With DD-PBE0 on HSE06 geometries, we obtain for the La–Al complex (La_Hf–Al_Hf) in baddeleyite-type HfO2 (charge -1, spin 1/2, about C1 symmetry, nucleus: Hf with 7 O at 2.02 to 2.30 Å, 3.59 Å from the atom with the most spin) (remark: this charge is never the stable one) a net spin on the atom (in its Voronoi cell) of -0.001 electrons.
With PBEsol on HSE06 geometries, we obtain for La on Zr's site next to Ta on Hf's site in HfZrO4 (space group Pc) (polar orthorhombic phase, Hf and Zr in alternate (001) planes, charge -1, spin 1/2, about C1 symmetry, nucleus: Ta with 7 O at 1.93 to 2.30 Å, part of the defect and with the most spin) a net spin on the atom (in its Voronoi cell) of 0.538 electrons.
Calculations on W on Sn's site in rutile SnO2 (space group P42/mnm) (charge +1, spin 1/2, about D2h symmetry, nucleus: Sn with 6 O at 2.05 to 2.10 Å, 3.22 Å from the atom with the most spin, mean of 2 alike) with HSE (remark: sensitive to the k-mesh) yield a net spin on the atom (in its Voronoi cell) of 0.023 electrons, a net s spin on the atom (in its PAW sphere) of 0.026 electrons, a net p spin on the atom (in its PAW sphere) of 0.009 electrons, a net d spin on the atom (in its PAW sphere) of 0.002 electrons and a net f spin on the atom (in its PAW sphere) of 0.001 electrons.
Calculations on the Cr–Au complex (Cr_i–Au_Si) in Si (charge -1, spin 2, about Cs symmetry, nucleus: Au with 4 Si at 2.32 to 2.48 Å and 1 Cr at 2.59 Å, part of the defect, 2.59 Å from the atom with the most spin) with r2SCAN on HSE06 geometries (remark: sensitive to the k-mesh) yield a net spin on the atom (in its Voronoi cell) of -0.100 electrons.
With DD-PBE0 on HSE06 geometries, we obtain for Sb at the Hf position in zircon-type HfSiO4 (charge 0, spin 1/2, about D2d symmetry, nucleus: Si with 4 O at 1.62 to 1.63 Å, 3.63 Å from the atom with the most spin, mean of 4 alike) (remark: this charge is never the stable one) a net spin on the atom (in its Voronoi cell) of 0.005 electrons.
With DD-PBE0 on HSE06 geometries, we obtain for Cl on O's site next to Y on Al's site in α-Al2O3 (space group R-3c) (charge 0, spin 1/2, about C1 symmetry, nucleus: Al with 6 O at 1.83 to 2.02 Å, 2.89 Å from the atom with the most spin) (remark: this charge is never the stable one) a net spin on the atom (in its Voronoi cell) of 0.008 electrons.
With DD-PBE0 on HSE06 geometries, we obtain for Nb at the Zr position in m-ZrO2 (charge -1, spin 1, about C1 symmetry, nucleus: Zr with 7 O at 2.05 to 2.29 Å, 3.43 Å from the atom with the most spin) a net spin on the atom (in its Voronoi cell) of 0.013 electrons.
With DD-PBE0 on HSE06 geometries, we obtain for Mg on Ga's site next to a vacancy of As in zinc-blende GaAs (space group F-43m) (charge +1, spin 1/2, about C3v symmetry, nucleus: Ga with 4 As at 2.47 to 2.49 Å, 3.82 Å from the atom with the most spin, mean of 3 alike) (remark: this charge is never the stable one; not fully relaxed) a net spin on the atom (in its Voronoi cell) of 0.006 electrons.
With PBEsol on HSE06 geometries, we obtain for Cu at the Ga position in GaP (charge 0, spin 1, about C3v symmetry, nucleus: Ga with 4 P at 2.34 to 2.37 Å, 3.9 Å from the atom with the most spin, mean of 3 alike) (remark: sensitive to the k-mesh) a net spin on the atom (in its Voronoi cell) of 0.003 electrons.
With HSE, we obtain for an Ir interstitial defect in beta-Si3N4 (space group No. 176) (charge -2, spin 1/2, about C3h symmetry, nucleus: Si with 4 N at 1.73 to 1.75 Å, 3.09 Å from the atom with the most spin, mean of 6 alike) (remark: this charge is never the stable one) a net spin on the atom (in its Voronoi cell) of 0.001 electrons and a net p spin on the atom (in its PAW sphere) of -0.001 electrons.
With r2SCAN on HSE06 geometries, we obtain for Be on Si's site next to interstitial H in 4H-SiC (space group P63mc) (4H polytype, charge 0, spin 1/2, on the quasi-cubic site of Si, about C1 symmetry, nucleus: C with 4 Si at 1.89 to 1.92 Å, 3.03 Å from the atom with the most spin) a net spin on the atom (in its Voronoi cell) of 0.064 electrons.
With DD-PBE0 on HSE06 geometries, we obtain for the vacancy–Sn complex (Vac_C–Sn_C) in cubic diamond (C) (charge 0, spin 1, about D3d symmetry, nucleus: Sn with 6 C at 2.09 Å, part of the defect, 2.09 Å from the atom with the most spin) a net spin on the atom (in its Voronoi cell) of 0.008 electrons.
With HSE, we obtain for the vacancy–Ca complex (Vac_O–Ca_Y) in cubic Y2O3 (charge 0, spin 1/2, on the Y site with 6 O at a mean 2.28 Å, about C1 symmetry, nucleus: Y with 5 O at 2.20 to 2.31 Å, 4.24 Å from the atom with the most spin) a net spin on the atom (in its Voronoi cell) of 0.226 electrons, a net s spin on the atom (in its PAW sphere) of 0.014 electrons, a net p spin on the atom (in its PAW sphere) of 0.034 electrons, a net d spin on the atom (in its PAW sphere) of 0.060 electrons and a net f spin on the atom (in its PAW sphere) of 0.002 electrons.
With PBEsol on HSE06 geometries, we obtain for the Fe–F complex (Fe_Ga–F_N) in GaN (charge +1, spin 2, about Cs symmetry, nucleus: F with 3 Ga at 2.09 to 2.14 Å, part of the defect, 2.68 Å from the atom with the most spin) a net spin on the atom (in its Voronoi cell) of -0.004 electrons.
Calculations on Ir on Si's site in alpha-quartz SiO2 (space group P3221) (charge -2, spin 1/2, about C1 symmetry, nucleus: Si with 4 O at 1.58 to 1.64 Å, 3.04 Å from the atom with the most spin) with PBEsol on HSE06 geometries yield a net spin on the atom (in its Voronoi cell) of 0.004 electrons.
Calculations on the Hf–F complex (Hf_La–F_O) in A-La2O3 (charge -1, spin 1/2, on the O site with 6 La at a mean 2.73 Å, about C1 symmetry, nucleus: Hf with 5 O at 2.04 to 2.13 Å, part of the defect, 4.2 Å from the atom with the most spin) with PBEsol on HSE06 geometries (remark: the cell is far too small for this state) yield a net spin on the atom (in its Voronoi cell) of 0.006 electrons.